Within scalar-relativistic PBE0, an isolated pair of neutral C and Sn atoms (lowest electronic state found, relative to the separate atoms) (remark: not checked against measurements) is found to have a pair interaction energy at an interatomic distance of 0.15 Å of 9860.0 eV, a pair interaction energy at an interatomic distance of 0.2 Å of 5775.0 eV, a pair interaction energy at an interatomic distance of 0.25 Å of 3606.8 eV, a pair interaction energy at an interatomic distance of 0.3 Å of 2364.4 eV, a pair interaction energy at an interatomic distance of 0.35 Å of 1626.8 eV and a pair interaction energy at an interatomic distance of 0.4 Å of 1168.0 eV.